Simulation summary

Q: What does PBEsol give for atomic hydrogen adsorbed on the (110) surface of NiAl in Pm-3m, No. 221 ((5 4 -1) vicinal slab, no reconstruction, steps ∥ [1-11], terraces 10.5 Å across, 1 H/9.9 Å of step, mid-terrace adsorption with 1-fold bonding to terrace Ni) (remark: not checked against measurements; on a coarse k-mesh; may be a saddle)?
A: The energy above its best site in the terrace's middle (the lower of its 2 distinct values) is 0.27 eV and the energy above its best site in the terrace's middle (the higher of its 2 distinct values) is 0.40 eV.